Calculated properties

zinc-blende CdTe(110) (F-43m), 9.2 Å thick layer | PBE (remark: doubtful: it includes the strain energy of another functional's geometry) | surface energy 0.18 J/m2
SrCaCu2Sb2 (P-3m1), (11-20) surface, 9.0 Å film | PBE | surface energy 0.70 J/m2
Ni3Sn (Pmmn), (100) surface, 4.2 Å film | LDA (remark: doubtful: it includes the strain energy of another functional's geometry) | surface energy 2.00 J/m2
Nb₂CTe(100) (Imm2), 8.0 Å thick layer | PBEsol (remark: doubtful: it includes the strain energy of another functional's geometry) | surface energy 1.13 J/m2
InAl₂Sb₃(010) (Imm2), 6.7 Å thick layer | r2SCAN | surface energy 0.65 J/m2
RuZnB4 (Pmm2), (110) surface, 9.8 Å film | PET-OMat-S (machine-learned potential) | surface energy 0.51 J/m2
TiCrC2 (R-3m), (10-10) surface, 4.3 Å film | r2SCAN (remark: doubtful: it includes the strain energy of another functional's geometry) | surface energy 3.47 J/m2
Mg₃Sn(0001) (P6₃/mmc), 7.8 Å thick layer | PET-OMat-S (machine-learned potential) | surface energy 0.49 J/m2
δ-AuSn(10-10) (P6₃/mmc), 11.3 Å thick layer | PBEsol | surface energy 0.72 J/m2
IrSn2 (Fm-3m), (111) surface, 7.3 Å film | LDA (remark: doubtful: it includes the strain energy of another functional's geometry) | surface energy 0.90 J/m2
NiAs-type PtSb(10-10) (P6₃/mmc), 7.3 Å thick layer | vdW-DF-C09 (remark: doubtful: it includes the strain energy of another functional's geometry) | surface energy 1.02 J/m2
SiGeO4 (P21), (100) surface, 4.3 Å film | PBEsol | surface energy 0.47 J/m2
Na₂MgSn(10-10) (P6₃/mmc), 13.0 Å thick layer | PW91 (remark: doubtful: it includes the strain energy of another functional's geometry) | surface energy 0.69 J/m2
NbAs₂(100) (C2/m), 12.2 Å thick layer | PBEsol | surface energy 1.67 J/m2
Fe₂CoMn(110) (P4/mmm), 5.9 Å thick layer | PBEsol | surface energy 2.98 J/m2
sphalerite (ZnS), (110) face, 3.8 Å thick layer | PET-OMAD-S (machine-learned potential) | surface energy 0.42 J/m2
Ti4CN3 (C2/m), (010) surface, 4.5 Å film | r2SCAN (remark: doubtful: it includes the strain energy of another functional's geometry) | surface energy 3.35 J/m2
chalcopyrite CdSnAs₂(110), 6.5 Å thick layer | PBEsol | surface energy 0.57 J/m2
TiMo(100) (Cmmm), 11.1 Å thick layer | SevenNet-l3i5 (machine-learned potential) | surface energy 2.13 J/m2
Co₃Al₈(100) (C2/m), 12.1 Å thick layer | PBEsol (remark: doubtful: it includes the strain energy of another functional's geometry) | surface energy 1.16 J/m2
tetragonal BaO₂(001), 3.5 Å thick layer | PET-MAD-S 1.6 (machine-learned potential) | surface energy 0.39 J/m2
AlInGa₄P₄As₂(010) (Cm), 17.8 Å thick layer | PBEsol | surface energy 0.83 J/m2
Ga₂AlSb₃(010) (Imm2), 13.0 Å thick layer | RPBE (remark: doubtful: it includes the strain energy of another functional's geometry) | surface energy 0.35 J/m2
TiO₂(B), (100) face, 11.8 Å thick layer | PBE | surface energy 0.69 J/m2; vs measured: TiO2 (rutile, P42/mnm): mean surface energy 2.2 J/m² (surface enthalpy)